luzonite Ga3AlAs4 (P-43m), Cr on Al's site, an ordered alloy / HSE06 / minimum Cr–As interatomic distance in charge state +1: 2.44 angstrom / off-center displacement of Cr (charge state +1): 0.02 angstrom / minimum Cr–As interatomic distance in charge state 0: 2.46 angstrom / off-center displacement of Cr (charge state 0): 0.12 angstrom / minimum Cr–As interatomic distance in charge state -1: 2.49 angstrom / off-center displacement of Cr (charge state -1): 0.00 angstrom